We ran PBEsol on HSE06 geometries on the Zn-Na pair (Zn_Si–Na_i) in diamond cubic elemental silicon in Fd-3m (charge 0, spin 1/2, about Cs symmetry, nucleus: Si with 3 Si at 2.33 to 2.40 Å, 1 Zn at 2.45 Å and 1 Na at 2.73 Å, 4.02 Å from the atom with the most spin, mean of 2 alike) (remark: probably depends on the cell's size; rough, as it's sensitive to the k-mesh; the isotropic part lacks core polarization) and found that its isotropic ²⁹Si hyperfine coupling a is -4.06 MHz and its axial ²⁹Si hyperfine coupling b (A∥ = a + 2b) is -3.25 MHz.